Computed values

Sc8SnSb5 (I-4), neutral Sn-on-Sb antisite (site 2 of 2), 28-atom cell | hybrid DFT (HSE06) | D(E) averaged from about 0.4 eV below to about 0.4 eV above EF: 0.806 states/eV per atom
Sc4In3N7 (R3), O substituting for N (site 2 of 3), 1 in 14 | optB88-vdW | calculated widest gap in the density of states around EF: 1.949 eV | calculated E_gap (HOMO-LUMO): 0.000 eV
ZnMoN2 (zinc molybdenum nitride) (P63/mmc, #194), (11-20) surface plane, 4.3 Å slab | hybrid DFT (HSE06) | electron affinity χ: 3.9 eV
ordered W0.5Mo0.5C (Imm2, #44), S_{C} (next to 4 Mo and 2 W), 1 of 16 replaced | hybrid DFT (HSE06) | D(E) averaged from about 0.4 eV below to about 0.4 eV above EF: 0.117 states/eV per atom
CaAs (calcium arsenide) (P-62m, #189), (10-10) surface plane, 18.0 Å slab | DFT (LDA) | D(E) averaged from about 0.2 eV below to about 0.2 eV above EF: 0.187 states/eV per atom
Ba-Mg-Au-Zn compound BaMgAuZn (R3m, #160) | r2SCAN+SOC | ΔEf: -0.5 eV atom⁻¹
Hf3S5Te (P31m, #157), neutral S_{Te}, 54-atom cell, chemical potentials of the pure elements | DFT (PBEsol) (remark: doubtful: it includes the strain energy of another functional's geometry) | formation energy E_f: -1.2 eV
Fe-Co compound Fe4Co5 (I4/mmm, #139) | PET-OMat-S (machine-learned potential) (remark: without LO-TO splitting) | highest phonon wavenumber at q = 0 (without LO–TO splitting): 305 cm⁻¹
AcZnAsO (P4/nmm, #129) | MACE-MPA-0 (machine-learned potential) | bulk modulus B: 71 GPa
ordered Sn0.5Ge0.5Te (Pmc21, #26) | r2SCAN+rVV10 | unit-cell edge length a: 4.256 Å | b lattice parameter: 4.766 Å | length of lattice vector c: 11.93 Å | theoretical density: 6.126 g/cm3 | mean nearest-neighbor separation: 2.802 Å | average layer spacing d_avg: 5.967 Å
V-Ir compound V5Ir (Cmmm, #65) | DFT (PBEsol) | Debye temperature (elastic): 438.8 K
InAl5Sb6 (indium aluminum antimonide) (P3m1, #156), Pb_{In}, 1 of 4 replaced | r2SCAN+rVV10 (remark: doubtful: the moment doesn't fit the electron count, so bands are partly filled on this k-mesh) | M_tot per cell: 0.597 Bohr magnetons | maximum spin magnetic moment on a single atom: 0.090 Bohr magnetons